Simulation summary

Calculations on the gas-phase ligand exchange TiCl4 + Zn(C2H5)2 → Ti(C2H5)Cl3 + Zn(C2H5)Cl with ωB97X-D3(BJ) yield a reaction entropy at 298 K and 1 bar of 16.5 J/(mol K) and a zero-point contribution to the reaction enthalpy of -1.1 kJ/mol.
Calculations on the reaction SiCl2* → SiCl* + Cl* (decomposition of an adsorbed fragment; the group's Cl moves to a surface Ge atom that is bonded to its site) bridging neighbouring atoms of two dimers in one row (Ge and Ge) on clean Ge(001)-(2×1) apart from the reaction site (2.56 nm² cell) with r2SCAN+rVV10 (remark: not checked against measurements) yield a reaction energy of 0.02 eV.
With transition-state theory on r2SCAN+rVV10, we obtain for the reaction O-H* + HfCl4 → O-HfCl3* + HCl on hydroxylated (-111) surface of monoclinic ZrO2, with 4.5 bridging OH groups per nm² (1.33 nm² cell, gas at 10 Pa) (remark: not checked against measurements; with estimated vibrations) a Arrhenius activation energy of desorption of the gaseous product (250 °C) of 0.50 eV, a log10 of the prefactor of desorption of the gaseous product in s⁻¹ (250 °C) of 15.2 and a log10 of the rate constant of desorption of the gaseous product in s⁻¹ (250 °C) of 10.4.
Calculations on a Zn atom (bonded to 5 O at 1.93 to 2.16 Å) in amorphous In-Ga-Zn oxide (In:Ga:Zn = 1:3:2) (defect-free, quenched sample 2) with HSE06 on r2SCAN geometries (remark: such values missed their lab check; a learned potential made the glass) yield a quadrupole coupling C_Q of ⁶⁷Zn of 9.1 MHz.
Calculations on the reaction H(g) + CH3* → CH2* + H2(g) (abstraction by a radical) at a surface C atom on otherwise H-terminated 4H-SiC(000-1) (a neighbouring C bears H, 0.98 nm² cell) with r2SCAN+rVV10 (remark: not checked against measurements) yield an adsorption energy before reaction (negative if bound) of -0.09 eV, a reaction energy (from the separated reactants to the separated products) of -0.45 eV, a reaction energy (from the separated reactants to the adsorbed products, before desorption) of -0.49 eV and a desorption energy of the gaseous product of 0.05 eV.
With HISS, we obtain for F_O in a-Ga2O3 (at an O site originally bonded to Ga at 1.82 Å, Ga at 1.87 Å, Ga at 2.16 Å) (remark: a learned potential made the glass; not checked against measurements; one site in one model) a transition level below conduction band (+1/-1) of 0.26 eV.
With transition-state theory on optB88-vdW//r2SCAN+rVV10, we obtain for the reaction Hf(MeCp)2Me(OMe) → Hf(MeCp)2(OMe)* + Me* (Hf(MeCp)2Me(OMe) = methoxo(methyl)bis(methylcyclopentadienyl)hafnium) at a full inhibitor layer of butylphosphonic acid (bound by BuPO3H2 → PC4H10O3* + ½ H2; 5.7 per nm²) on bare Ru(0001) (1.57 nm² cell, gas at 10 Pa) (remark: not checked against measurements; a surface atom is drawn up, over an unknown barrier; from a constrained structure, not a true saddle; the reference layer relaxed to a lower form; the top may be a constrained point on the way into the layer; with estimated vibrations) a log10 of the rate constant of the reaction from the adsorbed state in s⁻¹ (250 °C) of -55.7.
With DD-r2SCAN, we obtain for C on O's site next to Si on Hf's site in HfO2 (Pca21) (in its lowest form at each charge) (remark: not checked against measurements) a relaxation volume (charge +2, Fermi level at the valence band top) of -0.6 Å³, a relaxation volume (charge +2, Fermi level at the conduction band bottom) of 3.1 Å³, a slope of the formation energy with tensile biaxial strain in the (001) plane (charge +2, Fermi level at the valence band top) of -140 meV/% and a slope of the formation energy with tensile strain under uniaxial stress along [100] (charge +2, Fermi level at the valence band top) of -213 meV/%.
Calculations on CaPd2P2 (I4/mmm) with r2SCAN (remark: not checked against measurements) yield a share of the projected density of states at the Fermi level (Ca s orbitals) of 1 %, a share of the projected density of states at the Fermi level (Ca p orbitals) of 1 %, a share of the projected density of states at the Fermi level (Ca d orbitals) of 6 %, a share of the projected density of states at the Fermi level (Pd s orbitals) of 3 %, a share of the projected density of states at the Fermi level (Pd p orbitals) of 4 % and a share of the projected density of states at the Fermi level (Pd d orbitals) of 40 %.
With transition-state theory on RPBE//r2SCAN+rVV10, we obtain for the etch step (*Si)GeH(OH)2 + HF(g) → *SiH + GeHF(OH)2(g) (HF breaking the last Ge-Si back bond) on Si(111):H with one H per top Si (1.15 nm² cell) (remark: r2SCAN+rVV10 missed its lab check on barriers) a log10 of the rate of crossing the barrier in s⁻¹ (from the gas at 1 Torr, per free site, 25 °C) of -24.5, a log10 of the rate of crossing the barrier in s⁻¹ (from the gas at 1 Torr, per free site, 250 °C) of -13.0, a log10 of the rate of crossing the barrier in s⁻¹ (from the gas at 1 Torr, per free site, 600 °C) of -6.7, a log10 of the rate constant of crossing the barrier in s⁻¹ (from the adsorbed state, 25 °C) of -17.6 and a log10 of the rate constant of crossing the barrier in s⁻¹ (from the adsorbed state, 250 °C) of -4.6.
With scalar-relativistic r2SCAN, we obtain for an isolated Ru⁰–Ba⁰ atom pair (lowest electronic state found, spin-unrestricted) an expectation value of S² (1.4 Å apart) of 0.00, an expectation value of S² (1.5 Å apart) of 0.00, an expectation value of S² (1.6 Å apart) of 0.00, an expectation value of S² (1.8 Å apart) of 0.00, an expectation value of S² (2 Å apart) of 0.00 and an expectation value of S² (2.2 Å apart) of 2.03.
Calculations on interstitial C at the coincidence interface of Si-terminated CoSi2(111) with Ti(0001) (most stable site, one solute atom per 0.86 nm², matched at 7:12 surface cells, rotated by 10.9°, Ti strained by -2.2% and -2.2%) with r2SCAN (remark: an idealized interface, with no sites tried inside the Ti; the partner has distorted; the host has moments that may be an artifact; the interface was relaxed in a higher electronic state) yield a shortest C-Ti distance from the solute of 2.10 Å and a Voronoi volume of the C solute of 9.5 Å³.
Calculations on an isolated pair of neutral C and Ge atoms (lowest electronic state found, head-on collision, by centre-of-mass energy) with scalar-relativistic LDA (remark: not checked against measurements) yield a distance of closest approach (at 1 eV) of 1.303 Å, a distance of closest approach (at 3 eV) of 1.255 Å, a distance of closest approach (at 10 eV) of 1.143 Å, a distance of closest approach (at 30 eV) of 0.975 Å, a distance of closest approach (at 100 eV) of 0.741 Å and a distance of closest approach (at 300 eV) of 0.544 Å.
With ωB97M-V//ωB97X-D3(BJ), we obtain for the abstraction reaction IrCl3 + H → IrCl2 + HCl in the gas phase (remark: this method missed its lab check on transition metals' reaction enthalpies; strong spin-orbit coupling is left out) a reaction enthalpy at 298 K of -208.4 kJ/mol, a Gibbs energy of reaction at 100 °C and 1 bar of -214.3 kJ/mol, a Gibbs energy of reaction at 200 °C and 1 bar of -215.4 kJ/mol, a Gibbs energy of reaction at 300 °C and 1 bar of -216.3 kJ/mol and a Gibbs energy of reaction at 400 °C and 1 bar of -217.0 kJ/mol.
With r2SCAN+rVV10//rev-vdW-DF2, we obtain for *SiCl2 → *SiCl + *Cl over Mo(110) (remark: the same calculation in rev-vdW-DF2 missed its lab check; further bonds break past the saddle) an activation barrier from the adsorbed reactant of 0.02 eV and an energy of the transition state relative to the gas-phase reactant of -3.45 eV.
Calculations on gaseous SbBr2⁻ (triplet, anion of: antimony dibromide) with ωB97X-D3(BJ) (remark: a ground state's spin is unsure) yield a Hirshfeld charge on the Sb atom of -0.01 e, a Hirshfeld charge on each Br atom of -0.50 e, a Hirshfeld spin population on the Sb atom of 1.78 and a Hirshfeld spin population on each Br atom of 0.11.